r²SCAN predicts that strontium phosphide (SrP$_2$) [P2$_1$/c, monoclinic] has a nearest neighbours (P–P) of 2.20 Å and a nearest neighbours (Sr–P) of 3.05 Å. r2SCAN+rVV10 predicts that Mo(PO$_4$)$_2$ [P$\bar{3}$m1, trigonal] has a nearest neighbours (P–O) of 1.46 Å and a nearest neighbours (Mo–O) of 1.88 Å. r2SCAN+rVV10 gives barium rhodium oxide (Ba$_6$RhO$_2$) [C2/m, monoclinic] a nearest neighbours (Ba–O) of 2.45 Å and a nearest neighbours (Ba–Rh) of 2.99 Å. r²SCAN gives barium yttrium oxide (BaY$_2$O$_4$) [Fd$\bar{3}$m, cubic] a nearest neighbours (Y–O) of 2.30 Å and a nearest neighbours (Ba–O) of 2.51 Å. r2SCAN+rVV10 predicts that barium manganese silicide (BaMnSi) [Cmcm, orthorhombic] has a nearest neighbours (Mn–Si) of 2.51 Å and a nearest neighbours (Ba–Si) of 3.35 Å. r2SCAN+rVV10 predicts that BaSrPdCu intermetallic [R3m, rhombohedral] has a nearest neighbours (Pd–Cu) of 2.55 Å, a nearest neighbours (Sr–Cu) of 3.18 Å and a nearest neighbours (Ba–Pd) of 3.28 Å. r²SCAN predicts that EuAuAs [P63/mmc] has a nearest neighbours (Au–As) of 2.57 Å and a nearest neighbours (Eu–Au) of 3.30 Å. r²SCAN gives Sc$_4$GeTe$_3$ [Cmmm, orthorhombic] a nearest neighbours (Sc–Ge) of 2.69 Å and a nearest neighbours (Sc–Te) of 2.91 Å. r²SCAN gives monoclinic CaGe$_2$O$_5$ a nearest neighbours (Ge–O) of 1.75 Å and a nearest neighbours (Ca–O) of 2.29 Å. r²SCAN gives Li2Mg2P3O9N [P213] a nearest neighbours (P–O) of 1.51 Å, a nearest neighbours (P–N) of 1.76 Å, a nearest neighbours (Li–O) of 1.89 Å and a nearest neighbours (Mg–O) of 2.04 Å. r²SCAN predicts that CuAu-ordered GaAlAs2 [P-4m2] has a nearest neighbours (Al–As) of 2.45 Å and a nearest neighbours (Ga–As) of 2.46 Å. r²SCAN predicts that TiAl$_3$ intermetallic [I4/mmm, tetragonal] has a nearest neighbours (Al–Al) of 2.72 Å and a nearest neighbours (Ti–Al) of 2.72 Å. r2SCAN+rVV10 gives Bi$_5$O$_7$Br [Cmce, orthorhombic] a nearest neighbours (Bi–O) of 2.10 Å and a nearest neighbours (Bi–Br) of 3.40 Å. r²SCAN predicts that lanthanum palladium germanide (LaPd$_2$Ge$_2$) [I4/mmm, tetragonal] has a nearest neighbours (Ge–Ge) of 2.51 Å, a nearest neighbours (Pd–Ge) of 2.54 Å and a nearest neighbours (La–Ge) of 3.35 Å. r²SCAN predicts that lacunar spinel GaV$_4$S$_8$ [F$\bar{4}$3m, cubic] has a nearest neighbours (Ga–S) of 2.28 Å and a nearest neighbours (V–S) of 2.30 Å. r2SCAN+rVV10 gives LiAl(NH2)4 [P21/c] a nearest neighbours (N–H) of 1.01 Å, a nearest neighbours (Al–N) of 1.86 Å and a nearest neighbours (Li–N) of 2.05 Å. r2SCAN+rVV10 gives C$_6$H$_6$Cl$_2$KNO$_3$S [P2$_1$/c, monoclinic] a nearest neighbours (N–Cl) of 1.76 Å and a nearest neighbours (K–O) of 2.66 Å. r²SCAN predicts that LaCuPb intermetallic [P6$_3$/mmc, hexagonal] has a nearest neighbours (Cu–Pb) of 2.68 Å and a nearest neighbours (La–Cu) of 3.39 Å. r2SCAN+rVV10 gives Nb$_3$SICl$_6$ [P3m1, trigonal] a nearest neighbours (Nb–S) of 2.40 Å, a nearest neighbours (Nb–Cl) of 2.41 Å and a nearest neighbours (Nb–I) of 2.95 Å. r²SCAN gives Sr$_2$GeO$_4$ [Pna2$_1$, orthorhombic] a nearest neighbours (Ge–O) of 1.74 Å and a nearest neighbours (Sr–O) of 2.42 Å. r²SCAN gives brownmillerite Ca$_2$MnGaO$_5$ [Ima2, orthorhombic] a nearest neighbours (Ga–O) of 1.82 Å, a nearest neighbours (Mn–O) of 1.92 Å and a nearest neighbours (Ca–O) of 2.30 Å. r2SCAN+rVV10 gives Tl2SnIBrCl2 [I4mm] a nearest neighbours (Sn–Cl) of 2.71 Å, a nearest neighbours (Sn–Br) of 2.88 Å, a nearest neighbours (Tl–Br) of 3.11 Å, a nearest neighbours (Sn–I) of 3.17 Å and a nearest neighbours (Tl–I) of 3.31 Å. r²SCAN gives Cu$_5$Zn$_2$Ga$_2$ intermetallic [C2/m, monoclinic] a nearest neighbours (Cu–Ga) of 2.41 Å, a nearest neighbours (Cu–Zn) of 2.42 Å and a nearest neighbours (Cu–Cu) of 2.52 Å. r²SCAN gives ScTi2N3 [Immm] a nearest neighbours (Ti–N) of 2.12 Å and a nearest neighbours (Sc–N) of 2.16 Å. r²SCAN predicts that iron indium oxide (Fe$_2$InO$_4$) [P2/c, monoclinic] has a nearest neighbours (Fe–O) of 1.93 Å and a nearest neighbours (In–O) of 2.19 Å. r2SCAN+rVV10 gives bismuth sulfide (BiS$_2$) [C2/m, monoclinic] a nearest neighbours (S–S) of 2.06 Å and a nearest neighbours (Bi–S) of 2.62 Å. r²SCAN gives yttrium zirconium oxide (Y$_4$Zr$_3$O$_{12}$) [P1, triclinic] a nearest neighbours (Zr–O) of 2.06 Å and a nearest neighbours (Y–O) of 2.20 Å. r2SCAN+U+rVV10 predicts that indium chromium bromide (InCrBr$_6$) [C2, monoclinic] has a nearest neighbours (Cr–Br) of 2.52 Å and a nearest neighbours (In–Br) of 2.67 Å. r2SCAN+rVV10 predicts that BiIrS2 [P3m1] has a nearest neighbours (Ir–S) of 2.34 Å and a nearest neighbours (Bi–S) of 2.67 Å. r2SCAN+rVV10 gives NbBSe [R$\bar{3}$m, rhombohedral] a nearest neighbours (B–B) of 1.88 Å, a nearest neighbours (Nb–B) of 2.43 Å and a nearest neighbours (Nb–Se) of 2.59 Å. r2SCAN+rVV10 gives C10H16Cl4CuN2 [P1] a nearest neighbours (N–H) of 1.03 Å, a nearest neighbours (H–C) of 1.08 Å, a nearest neighbours (C–C) of 1.38 Å, a nearest neighbours (H–Cl) of 2.16 Å and a nearest neighbours (Cu–Cl) of 2.23 Å. r2SCAN+rVV10 predicts that AgTa2F12 [P-1] has a nearest neighbours (Ta–F) of 1.84 Å and a nearest neighbours (Ag–F) of 2.10 Å.